DFT results

cesium hafnium sulfide Cs$_{2}$HfS$_{3}$ (#63), temperature: 100 by r2SCAN+rVV10 => c-axis κ$_{lat}$ at 100 K from first-principles Boltzmann transport (r²SCAN) 2.74 W/mK